| Compound | Symmetry | System | Method | Remark | Result |
|---|---|---|---|---|---|
| Zn_i in amorphous Si3N4 | - | charge state 0, ground-state site in each structural model, averaged over models | r2SCAN+rVV10 on r2SCAN geometries | not checked against measurements; a learned potential made the glass; the guest binds to a flaw of the glass in some cells | solution energy relative to bulk Zn 0.56 eV; solution energy relative to a free Zn atom -1.13 eV |
| organosilicate glass (SiCOH) with one methyl group to each Si (modelled as Si22C22O33H66) | - | one triplet O2 molecule, at one cell's lowest site, centred 1.1 Å from the nearest atom of the undisturbed glass, closest contact O to H 2.60 Å | r2SCAN+rVV10 | not checked against measurements; the glass is a bond-switching model; the search can miss sites where the gas takes an electron or reacts | insertion energy (from the gas phase, negative when bound) -0.22 eV; zero-point vibrational energy (ZPVE) correction to the solution energy 0.02 eV |
| Na_i in amorphous Ga2O3 | - | q = +1 e, Fermi level in mid-gap, arithmetic mean over the global-minimum sites of the cells | r2SCAN+rVV10 on r2SCAN geometries | not checked against measurements; a learned potential made the glass | solution energy relative to bulk Na -3.27 eV; solution energy relative to a free Na atom -4.40 eV |
| Rh | Fm-3m, #225 | interstitial Ar, lowest-energy site, Ar coordinated by 4 Rh, relative to Ar gas | PBEsol on rescaled r2SCAN geometries | not checked against measurements; the small cell strains the interstitial, raising its energy | heat of solution without zero-point correction 12.49 eV; E_sol incl. r2SCAN ZPE 12.55 eV |
| Mo | Im-3m, #229 | O–vacancy complex, O coordinated by 5 Mo, vacancy formation energy included, O referenced to gas-phase O2 | PBEsol on rescaled r2SCAN geometries | not checked against measurements | heat of solution without zero-point correction 0.00 eV; E_sol incl. r2SCAN ZPE 0.03 eV |
| W2C | P-31m, #162 | interstitial Al | RPBE on r2SCAN geometries | not checked against measurements | solution energy of Al relative to bulk Al 4.67 eV |
| NiAl | Pm-3m | Mn on Ni's site, rich limits set by the pure elements or spontaneous vacancies, ignoring other compounds | r2SCAN | not checked against measurements | dissolution energy of Mn from bulk Mn (Ni-rich) 1.20 eV; dissolution energy of Mn from bulk Mn (Al-rich) 0.14 eV |
| Au | Fm-3m | interstitial O, most stable site, O next to 4 Au, O taken from O2 gas | RPBE on rescaled r2SCAN geometries | the same calculation in r2SCAN missed its lab check on heats of solution | heat of solution without zero-point correction 1.49 eV; E_sol incl. r2SCAN ZPE 1.51 eV |